First-principles data

Q: What does PBEsol give for WGeSi (C2/m, monoclinic) (biaxial ε$_∥$ = -2.4%, (010) plane)?
A: The calculated band gap is 0.00 eV.

Task: estimate the LAK result for TiIrSi$_2$ (P2$_1$/m, monoclinic) (biaxial ε$_∥$ = +2%, (001) plane).
Answer: density of states within about 0.2 eV of the Fermi level 0.444 states/eV per atom